{"formula": "Sc4Bi2SeS", "sg": "I-4m2", "xc": "HSE06 hybrid DFT", "calculated electronic band gap [eV]": 0.00}
{"formula": "MgSc4Al5 intermetallic", "sg": "P4/mmm", "case": "+1.5% (001) biaxial strain", "xc": "DFT (PBEsol)", "DOS within ~0.2 eV of EF [states/eV per atom]": 0.564, "energy difference ΔE with respect to the unstrained lattice [meV atom⁻¹]": 1.573, "mean in-plane normal stress in the tension-positive convention [GPa]": 0.930}
{"formula": "scandium lead zirconium oxide Sc2PbZrO6", "sg": "R3", "xc": "SevenNet-l3i5+D3(BJ) (machine-learned potential)", "cell volume per atom [A^3/atom]": 13.2}
{"formula": "Cu2CdSiS4", "sg": "Aem2", "xc": "PET-OMat-S (machine-learned potential)", "bulk elastic modulus [GPa]": 59}